Computed values

Crystal & System & Theory & Calculated smallest direct gap [eV] \\
\hline
aluminum nitride & thin film exposing the (0001) face, thickness ≈ 15 Å, In substituted for the outermost Al & LDA & 0.523 \\